Calculated properties

hexagonal Hf4AlSiC2 (P-6m2) by vdW-DF3-opt1 (remark: doubtful: it includes the strain energy of another functional's geometry) => formation energy -0.81 eV/atom
hexagonal MgV4AlC2 (P-6m2) by MACE-MPA-0 (machine-learned potential) => formation energy -0.41 eV/atom